An O atom (neighbours Ga at 1.83 Å (which has 4 O), Ga at 1.85 Å (4 O), Zn at 2.06 Å (4 O)) in amorphous InGaZnO4 of low density (5.53 g/cm³) (defect-free, quenched sample 8, 1 eV broadening, energy scale calibrated to ZnO's measured peak) was studied in r²SCAN with a full core hole (remark: not checked against measurements; a learned potential made the glass), where its peak cross-section of the O K-edge absorption (1st of 3 peaks) equals 1.23 Mb, its peak cross-section of the O K-edge absorption (2nd of 3 peaks) equals 0.92 Mb and its peak cross-section of the O K-edge absorption (3rd of 3 peaks) equals 0.42 Mb.